Simulation summary

- the reaction AlH2(hfac)* → AlH2* + hfac* on Ru(0001), hfac: hexafluoroacetylacetonate: rev-vdW-DF2 (remark: this method missed its lab check) intrinsic activation energy of the surface step, from the adsorbed reactant 1.15 eV, TS energy vs. gas-phase reactant -2.64 eV